At the r2SCAN+rVV10 level, the band of the Zn-O stretch of OH bonded to Zn (mixed with the Zn-O stretch of O bonded to Si and Zn; one mode per cell) at the reacting site before the step Zn-O-H* + HfCl4 → Zn-O-HfCl3* + HCl (earlier: ZnMe2 binds at O-H and loses Me as CH4, then H2O replaces the grafted group's Me with OH, releasing CH4) on α-cristobalite SiO2(101) with a single-silanol density of 4.9 nm⁻² (cell covering 1.6 square nanometres) (remark: such values missed their lab check in r2SCAN+rVV10; less sure, as it couples to atoms that were held) shows an ω_harm of 671 cm-1 and a harmonic band position after H → D exchange of 658 cm-1. At the r2SCAN+rVV10 level, the band of the bend of SiH bonded to four Mo (the higher in wavenumber of 2 such; one mode per cell) at the reacting site after the step SiH2Cl* → SiH2* + Cl* (earlier: SiH2Cl2 dissociates at its bond to Cl) on bare Mo(110) (1.1 nm² cell) (remark: such values missed their lab check in r2SCAN+rVV10; the product may have lower forms) shows an ω_harm of 594 cm-1 and a harmonic band position after H → D exchange of 435 cm-1. At the r2SCAN+rVV10 level, the band of the bend of OH bonded to two Al (the 2nd highest in wavenumber of 4 such; 2 modes per cell) at the reacting site after the step O-H* + Si(nPr)Cl3 → O-Si(nPr)Cl2* + HCl on hydroxylated α-Al2O3(0001) surface with 15.3 bridging OH groups per nm² (cell covering 1.4 square nanometres) (remark: such values missed their lab check in r2SCAN+rVV10; the product may have lower forms; less sure, as it couples to atoms that were held) shows an intensity-weighted ⟨ν̃_harm⟩ of 878 cm-1 and a harmonic band position after H → D exchange of 692 cm-1. According to RPBE at r2SCAN's lattice, the (Be_B + H_i) complex in boron nitride [F-43m] (charge 0, Cs symmetry, local vibrational mode: the 2nd highest of 2, a bend or wag of H across its bond to N) has a harmonic vibrational wavenumber of 1791 cm-1. According to r2SCAN+rVV10, a gain peak (mostly the C-H stretch of CH3 bonded to N) in the infrared difference spectrum (after less before, reacting groups only, field normal to the surface, 20 cm-1 line width) of the step SiMe3* → SiMe2* + Me* (earlier: SiMe3(NMe2) dissociates at its bond to NMe2) on uncovered (111) face of iridium (cell covering 1.0 square nanometres) (remark: such values missed their lab check in r2SCAN+rVV10; the product may have lower forms) has an ω_harm of 3001 cm-1. According to HSE06 at r2SCAN's lattice, N on O's site next to P on Si's site in ZrSiO4 [I41/amd] (charge -2, Cs symmetry, local vibrational mode: the 2nd highest of 3, in a phonon gap) (remark: its lab check passed, but had no case like this) has a harmonic vibrational wavenumber of 795 cm-1. According to DFT-PBEsol, the band of the N-H stretch of weakly hydrogen-bonded NH bonded to two Si (one mode per cell) at the reacting site after the step N-H* + Hf(OMe)4 → N-Hf(OMe)3* + MeOH on β-Si3N4(0001) with 6.0 NH2/nm² and 6.0 NH/nm² (cell covering 1.5 square nanometres) (remark: such values missed their lab check in r2SCAN+rVV10; the product may have lower forms) has an ω_harm of 3363 cm-1. According to rev-vdW-DF2, the band of the bend of CH bonded to two C and Ru (the 2nd highest in wavenumber of 6 such; one mode per cell) at the reacting site after the step O-H* + RuCp2 → O-Ru(C5H5)* + CpH on HfO2(-111) (monoclinic, hydroxylated, terminal OH 2.3/nm², bridging OH 2.3/nm²) (cell covering 1.3 square nanometres) (remark: such values missed their lab check in r2SCAN+rVV10; the product may have lower forms) has an ω_harm of 1228 cm-1.